Simulation summary

Q: What does r2SCAN+rVV10 give for a Cl6 Hg1 Re1(2-1-14) slab (P-31c)?
A: The γ_surf is 0.2 J/m².

Task: estimate the DFT-r2SCAN result for an I1 K3 O3 Te1(01-12) slab (P3).
Answer: γ_surf 0.2 J/m²

Q: What does DFT-r2SCAN give for a B6 Li1 Na5 O12(103) slab (C2)?
A: The γ_surf is 0.4 J/m².

Task: estimate the DFT-r2SCAN result for a K1 S8 V4(0001) slab (P-6m2).
Answer: γ_surf 0.2 J/m²

Q: What does DFT-r2SCAN give for a Mg4 O24 Tc5 V7(10-11) slab (R3)?
A: The γ_surf is 1.3 J/m².

Q: What does r2SCAN+rVV10 give for a B1 N1 O4(100) slab (P2_1)?
A: The γ_surf is 0.1 J/m².

Q: What does DFT-r2SCAN give for a Ge2 Ni3(01-12) slab (R-3m) (without spin polarization)?
A: The γ_surf is 1.4 J/m².

Q: What does DFT-r2SCAN give for a La2 Mo1 O6(01-1) slab (P-1)?
A: The γ_surf is 0.3 J/m².

Task: estimate the r2SCAN+rVV10 result for a Be1 Cu3 Te4(111) slab (I-42m).
Answer: γ_surf 0.6 J/m²

Q: What does r2SCAN+rVV10 give for the (203) surface of Cu3AsTe4 (Cm)?
A: The γ_surf is 0.3 J/m².

Task: estimate the r2SCAN+U result for a Fe1 Ni2 O6 Os1(10-17) slab (R3) (remark: may be polar).
Answer: γ_surf 1.4 J/m²

Q: What does DFT-r2SCAN give for a Re1 Si1 Zr1(11-21) slab (P-62m)?
A: The γ_surf is 2.6 J/m².

Task: estimate the r2SCAN+rVV10 result for an As1 Cl5(301) slab (P4/nmm).
Answer: γ_surf 0.1 J/m²

Q: What does DFT-r2SCAN give for a C2 Re3 W1(20-23) slab (P-6m2)?
A: The γ_surf is 3.8 J/m².

Task: estimate the r2SCAN+U result for a Mn3 O4 Sr1(11-20) slab (P6_3mc).
Answer: γ_surf 0.8 J/m²

Q: What does r2SCAN+rVV10 give for the (001) surface of SnGeS3 (P21/m)?
A: The γ_surf is 0.2 J/m².

Q: What does r2SCAN+rVV10 give for the (10-11) surface of La2Th3 (R-3m)?
A: The γ_surf is 1.2 J/m².

Task: estimate the DFT-r2SCAN result for a La1 Mo1 O6 Sr1 Ti1(101) slab (Pmmm) (remark: perhaps lowered by a distortion).
Answer: γ_surf 1.4 J/m²

Q: What does DFT-r2SCAN give for the (10-11) surface of rhombohedral B4C (R-3m) (remark: may be polar)?
A: The γ_surf is 3.1 J/m².

Q: What does DFT-r2SCAN give for the (210) surface of NaNbF6 (Fm-3m)?
A: The γ_surf is 0.2 J/m².

Q: What does r2SCAN+rVV10 give for a Cr1 Cs10 F1 N15 O5(101) slab (P1) (without spin polarization) (remark: perhaps lowered by a distortion)?
A: The γ_surf is 0.2 J/m².

Q: What does DFT-r2SCAN give for a ZnGe2(NH3)2(CH3)2SeS3(1-10) slab (P1)?
A: The γ_surf is 0.2 J/m².

Q: What does DFT-r2SCAN give for an Al4 Si1 W2(10-1) slab (C2/m)?
A: The γ_surf is 1.9 J/m².

Q: What does DFT-r2SCAN give for a La4 Li6 O24 Sr1 V8(010) slab (P2) (remark: may be polar)?
A: The γ_surf is 0.9 J/m².

Q: What does r2SCAN+rVV10 give for a Be5 P3(101) slab (I-4m2)?
A: The γ_surf is 0.3 J/m².

Task: estimate the DFT-r2SCAN result for a La3 Ni4(010) slab (Cmcm) (without spin polarization).
Answer: γ_surf 0.9 J/m²

Task: estimate the DFT-r2SCAN result for a Cr5 Si3(101) slab (F222).
Answer: γ_surf 1.8 J/m²

Q: What does r2SCAN+rVV10 give for a K3 Te3 Ti1(203) slab (Cmce)?
A: The γ_surf is 0.3 J/m².

Task: estimate the r2SCAN+rVV10 result for an O15 Rh2 Te6(12-32) slab (R-3) (remark: may be polar).
Answer: γ_surf 0.8 J/m²

Q: What does DFT-r2SCAN give for the (051) surface of Li4Be3O5 (Imm2) (remark: may be polar)?
A: The γ_surf is 1.1 J/m².

Task: estimate the DFT-r2SCAN result for a C14 Laves phase NbFe2(10-12) slab (P6_3/mmc).
Answer: γ_surf 2.8 J/m²

Q: What does DFT-r2SCAN give for the (001) surface of Cu2TaIr3S8 (I-42m)?
A: The γ_surf is 0.8 J/m².